{"compound": "Ge1 N8 Si4 Zr1", "space_group": "No. 6", "method": "PBE", "remark": "doubtful: it includes the strain energy of another functional's geometry", "mixing energy relative to GeSi2N4 and ZrSi2N4 in the P21/m structure [meV/atom]": 34.44}
{"compound": "Ge3 Sn1", "space_group": "No. 42", "system": "point defect V_{Sn}[0], 32-atom cell", "method": "PBE", "density of states within about 0.4 eV of the Fermi energy [states/eV per atom]": 0.233}
{"compound": "Br2 Cl1 Cs1 Ge1", "space_group": "No. 8", "system": "(010) face, 16.0 Å film", "method": "PBE", "ionization potential (IP) [eV]": 5.69}
{"compound": "Cd4 Se3 Te1", "space_group": "No. 25", "system": "point defect Al_{Cd} (next to 4 Se), 12.5% Al", "method": "PBEsol", "theoretical energy gap between occupied and unoccupied states [eV]": 0.000}
{"compound": "Cs2MnH5F", "space_group": "I4mm", "method": "r2SCAN", "net magnetic moment μ [μB per atom]": 0.33}
{"compound": "F3 Fe1 Li1", "space_group": "No. 198", "system": "point defect V_{Li}[0], 40-atom cell", "method": "PBEsol", "average outward displacement of the defect's nearest neighbors [Å]": 0.204, "maximum displacement of a host atom from its unrelaxed position [Å]": 0.216}
{"compound": "Cd3 Hg1 Mg1 Te5", "space_group": "No. 44", "method": "MACE-MPA-0 (machine-learned potential)", "K_0 [GPa]": 34}
{"compound": "Se", "space_group": "No. 55", "system": "point defect Cl_{Se}, 1 in 32", "method": "PBE", "remark": "doubtful", "a-axis length [Å]": 4.537, "b [Å]": 8.552}
{"compound": "As1 Ga3 Sb2", "space_group": "No. 156", "method": "r2SCAN", "remark": "doubtful", "density of states within about 0.4 eV of the Fermi energy [states/eV per atom]": 0.031}
{"compound": "Ta1 W3", "space_group": "No. 225", "method": "PBE", "atomic volume [A^3/atom]": 16.5}
{"compound": "La1 Na1 O12 Pb2 Ti4", "space_group": "No. 111", "method": "PBE", "E_f [eV/atom]": -2.67}
{"compound": "beta-Si3N4", "system": "(0001) face, 5.9 Å film", "method": "r2SCAN", "theoretical direct band gap [eV]": 2.693, "expt.": "bulk Si3N4 (γ, spinel, Fd-3m): band gap = 5.05 eV (direct)"}
{"compound": "C5 Ge1 Si6", "space_group": "No. 157", "system": "point defect V_{C}[0] (site 1 of 2), 36-atom cell", "method": "r2SCAN", "average outward displacement of the defect's nearest neighbors [Å]": -0.060, "maximum displacement of a host atom from its unrelaxed position [Å]": 0.423}
{"compound": "Li5 Na1 P2", "space_group": "No. 156", "system": "(11-20) face, 8.6 Å film", "method": "HSE06", "conduction band minimum below the vacuum level [eV]": 2.25}
{"compound": "Ge3 Si5", "space_group": "No. 156", "system": "point defect Ga_{Si} (site 3 of 5), 1 in 20", "method": "PET-OMat-S (machine-learned potential)", "substitution energy E_sub [eV]": 0.29}
{"compound": "C1 N1 Ti2", "space_group": "No. 123", "system": "point defect V_{C}[0], 32-atom cell, from the pure elements", "method": "LDA", "remark": "doubtful: it includes the strain energy of another functional's geometry", "defect formation energy [eV]": 0.79}
{"compound": "S4 Sb1 V1", "space_group": "No. 10", "system": "2D sheet, 1 layer", "method": "LDA", "remark": "doubtful", "density of states within about 0.2 eV of the Fermi energy [states/eV per atom]": 0.330}
{"compound": "O7 Sr2 Ta2", "space_group": "No. 227", "system": "point defect V_{Sr}[0], 44-atom cell, from the pure elements", "method": "PBEsol", "remark": "doubtful: it includes the strain energy of another functional's geometry", "defect formation energy [eV]": 8.31}
{"compound": "MnNiAl", "space_group": "P63/mmc", "method": "PBE", "a-axis length [Å]": 4.134, "length of lattice vector c [Å]": 5.138, "theoretical density [g/cm3]": 6.141, "average nearest-neighbor distance ⟨d_NN⟩ [Å]": 2.448, "separation of the closest pair of atoms [Å]": 2.387}
{"compound": "Ge2 Si3 Sn1", "space_group": "No. 8", "method": "PBEsol", "E_f [eV/atom]": 0.08}
{"compound": "As1 In4 P3", "space_group": "No. 215", "method": "PBE", "theoretical density [g/cm3]": 4.788, "average nearest-neighbor distance ⟨d_NN⟩ [Å]": 2.597, "a-axis length [Å]": 6.014, "average distance d_avg from As to the 4 nearest atoms [Å]": 2.647, "average distance d_avg from P to the 4 nearest atoms [Å]": 2.590}
{"compound": "Ca1 Mg2 O6 W1", "space_group": "No. 14", "method": "PBEsol", "mixing energy relative to Ca3WO6 and Mg3WO6 in the P21/c structure [meV/atom]": 52.10}
{"compound": "C2 Nb1 W1", "space_group": "No. 187", "system": "point defect Se_{C} (next to 3 Nb and 3 W), 1 in 16", "method": "PBE", "density of states within about 0.4 eV of the Fermi energy [states/eV per atom]": 0.332}
{"compound": "berndtite (SnS2)", "space_group": "No. 164", "system": "point defect Sb_{Sn}, 1 in 9", "method": "PBE+D3(BJ)", "a-axis length [Å]": 3.672, "length of lattice vector c [Å]": 5.788, "⟨d_NN⟩ (dopant site, 6-fold coordination) [Å]": 2.632, "relative variation of the volume per atom [%]": 0.094}